DFT results

* La2CoN3 (Immm): MACE-MPA-0 (machine-learned potential) energy of formation -1.01 eV per atom
* Pd4AuAgSn4 (Pm): HSE06 energy of formation -0.49 eV per atom
* CdZr3N (Cmcm): HSE06 energy of formation -0.89 eV per atom
* Sc2RuPt (Fm-3m): HSE06 (remark: doubtful: it includes the strain energy of another functional's geometry) energy of formation -1.15 eV per atom
* NbSn2S6 (C2/m): LDA (remark: doubtful: it includes the strain energy of another functional's geometry) energy of formation -0.67 eV per atom
* Sn2BiSbTe5 (P1), P1-ordered, unlike-pair fraction 33%: r2SCAN energy of formation -0.19 eV per atom
* Zr3Ti3C2N4 (Pmm2): HSE06 (remark: doubtful: it includes the strain energy of another functional's geometry) energy of formation -1.57 eV per atom
* C7H5Br2NO2 (P-1): rVV10 energy of formation -0.23 eV per atom
* CdLa5S8 (I-4): BLYP (remark: doubtful: it includes the strain energy of another functional's geometry) energy of formation -1.98 eV per atom
* Hf2Fe3Ni4 (C2/m): PET-OMat-S (machine-learned potential) energy of formation -0.37 eV per atom
* W2MoTe6 (P-6m2): PET-OMat-S (machine-learned potential) (remark: doubtful: it includes the strain energy of another functional's geometry) energy of formation -0.14 eV per atom
* Hf5C4O (R-3m): OFR2 (remark: doubtful: it includes the strain energy of another functional's geometry) energy of formation -1.46 eV per atom
* BaPbI (R-3m): LDA (remark: doubtful: it includes the strain energy of another functional's geometry) energy of formation -1.28 eV per atom
* Li2KICl2 (I-42m): PET-MAD-S 1.6 (machine-learned potential) energy of formation -1.94 eV per atom
* Li2SiTeO6 (R3): HSE06 energy of formation -1.93 eV per atom
* Cu2S3 (R-3m): HSE06+D3(BJ) (remark: doubtful: the reference from which the result counts may be unsound) energy of formation 0.05 eV per atom